{"compound": "I4/mmm KrF2(101) on P212121 BaSiO3(001)", "method": "r2SCAN+rVV10 with HSE06 band edges", "barrier height for holes going from KrF2 to BaSiO3 [eV]": -1.91, "barrier height for electrons going from BaSiO3 to KrF2 [eV]": -3.72}
{"compound": "P4/mmm MnPt(110) on F-43m GaAs(110), fit 2", "method": "r2SCAN+rVV10 with HSE06 band edges", "remark": "this method failed a lab check: a barrier's change between two metals on one substrate", "Φ_Bn [eV]": 0.552, "Φ_Bp [eV]": 0.754}
{"compound": "I4/mmm Bi2O2Te(101) on Pc Ag2ZnSiS4(010)", "method": "r2SCAN+rVV10 with HSE06 band edges", "barrier height for holes going from Bi2O2Te to Ag2ZnSiS4 [eV]": 0.759, "barrier height for electrons going from Ag2ZnSiS4 to Bi2O2Te [eV]": -2.02}
{"compound": "P-3m1 La2O3 (0001)/P42/mnm TiO2 (110), lattice match 2", "method": "r2SCAN+rVV10", "work of separation (WoS) [J/m²]": 1.59, "shortest nearest-neighbour distance across the interface [Å]": 1.78, "dipole potential step across the interface [eV]": -1.07}